| Formula | System | Functional | Remark | min. He ion impact energy for threshold recoil [eV] | min. Ne ion impact energy for threshold recoil [eV] | min. Ar ion impact energy for threshold recoil [eV] | min. Kr ion impact energy for threshold recoil [eV] | min. Xe ion impact energy for threshold recoil [eV] | Electron energy at which the maximum energy transfer T_max equals the threshold recoil energy [keV] |
|---|---|---|---|---|---|---|---|---|---|
| fluorinated monoclinic HfO2(-111), with 18.3 F per nm² | recoil ejection of O from the surface, kick along the outward normal to the O atom, which has 3 O-Hf bonds to the surface and lies 1.84 Å below the highest atom, 1.31 nm² cell at 0 K | r2SCAN molecular dynamics | not checked against measurements; from the kinematics of one elastic head-on hit from behind, so not a sputtering threshold | 17.3 | 11.2 | 13.6 | 20.6 | 28.6 | 75.3 |